First-principles data

1. cubic CdS (space group F-43m), Ir_{Cd}: DD-RSH-CAM zero phonon line (electron capture at charge +1) 1.56 eV, relaxation energy (electron capture at charge +1) 0.52 eV, mean phonon energy (electron capture at charge +1) 36 meV, lower bound on the Huang Rhys factor (electron capture at charge +1) 14.5, classical barrier to nonradiative capture (electron capture at charge +1) 0.52 eV, emission peak if radiative (electron capture at charge +1) 1.04 eV
2. triclinic ordered GeSe0.75S0.25 (space group P-1), Sn_{S}, ordered phase of the alloy: HSE (remark: a lower state may be missing; a charge may not be stable) zero phonon line (hole capture at charge -1) 0.80 eV, relaxation energy (hole capture at charge -1) 0.20 eV, mean phonon energy (hole capture at charge -1) 17 meV, lower bound on the Huang Rhys factor (hole capture at charge -1) 12.1, classical barrier to nonradiative capture (hole capture at charge -1) 0.43 eV, emission peak if radiative (hole capture at charge -1) 0.59 eV
3. orthorhombic Si2CN4 (space group Aea2), Cr_{C}: DD-RSH-CAM (remark: this method missed its lab check on levels) zero phonon line (hole capture at charge -1) 3.94 eV, relaxation energy (hole capture at charge -1) 0.73 eV, mean phonon energy (hole capture at charge -1) 94 meV, lower bound on the Huang Rhys factor (hole capture at charge -1) 7.8, classical barrier to nonradiative capture (hole capture at charge -1) 3.52 eV, emission peak if radiative (hole capture at charge -1) 3.21 eV
4. cubic ordered Mg0.25Zn0.75Se (space group P-43m), Ta_{i}, ordered phase of the alloy: HSE (remark: a lower state may be missing; this method missed its lab check on levels) zero phonon line (hole capture at charge +1) 2.08 eV, relaxation energy (hole capture at charge +1) 0.69 eV, mean phonon energy (hole capture at charge +1) 17 meV, lower bound on the Huang Rhys factor (hole capture at charge +1) 40.6, classical barrier to nonradiative capture (hole capture at charge +1) 0.71 eV, emission peak if radiative (hole capture at charge +1) 1.40 eV